First-principles data

## Pb adatom on a free-standing 1T-HfS2 monolayer containing a single top-layer S vacancy, adsorbed from above
r2SCAN+rVV10 results
Bader charge of Pb: 0.40 e
shortest Pb-S distance: 2.84 Å
shortest Pb-Hf distance: 3.35 Å